Calculations on Hf₄TeS₃O₂₀ in Pm with GGA-PBE yield a mixing enthalpy with respect to Pnma HfSO₅ and Pnma HfTeO₅ of 14.77 meV/atom.